Computed values

| crystal | symmetry | case | functional | relative change in the (10$\bar{1}$0) interplanar spacing [%] |
|---|---|---|---|---|
| GeSb$_{2}$Se$_{2}$Te$_{2}$ | R$\bar{3}$m, rhombohedral | under biaxial strain of -1% in the (10$\bar{1}$0) plane | DFT (r2SCAN) | 0.853 |